Calculated properties

ordered In0.75Al0.25P [R-3m], +3% uniaxial deformation along [0001] / PBEsol / uniaxial stress (+ tensile, − compressive): 2.488 GPa
B2 CoFe [Pm-3m], +1.6% uniaxial deformation along [001] / r2SCAN / uniaxial stress (+ tensile, − compressive): 3.220 GPa
Mn1 S4 Y2 [Fd-3m], +2% uniaxial deformation along [001] / PBEsol / uniaxial stress (+ tensile, − compressive): 1.148 GPa
La3 Sb5 Ti1 [P6_3/mcm], uniaxial ε_[11-20] = -3%, ε⊥ = 0 / PBEsol / uniaxial stress (+ tensile, − compressive): -4.106 GPa
Cu2 Dy1 Si2 [I4/mmm], +2% uniaxial deformation along [001] / PBEsol / uniaxial stress (+ tensile, − compressive): 3.328 GPa
L21 MnCo2Sn, uniaxial ε_[110] = +3%, ε⊥ = 0 / r2SCAN / uniaxial stress (+ tensile, − compressive): 8.381 GPa
Co6 Pd1 Pt1 [P4/mmm], +1.2% uniaxial deformation along [110] / EAM (force field) / uniaxial stress (+ tensile, − compressive): 1.830 GPa
ilmenite-type CuVO3 [R-3], +4.5% uniaxial deformation along [0001] / r2SCAN / uniaxial stress (+ tensile, − compressive): 7.037 GPa
manganese diboride [P6/mmm], -1.2% uniaxial deformation along [0001] / PBEsol / uniaxial stress (+ tensile, − compressive): -3.720 GPa
MoWO6 [P4mm], -2.4% uniaxial strain along [110] / r2SCAN / uniaxial stress (+ tensile, − compressive): -11.06 GPa
Au1 W3 [Pm-3n], -1.6% uniaxial deformation along [111] / r²SCAN+SOC / uniaxial stress (+ tensile, − compressive): -1.305 GPa
Ag1 Co1 Cu1 Ni1 [Pmm2], +1% uniaxial deformation along [001] / PBEsol / uniaxial stress (+ tensile, − compressive): 1.603 GPa